According to r²SCAN, the Mo-H pair (Mo on Ru's site and interstitial H) in Ru in P63/mmc (96-site supercell, 4.51 Å apart, sharing 1 host neighbour, H beside 6 Ru) has a shortest H-Ru distance of 1.91 Å.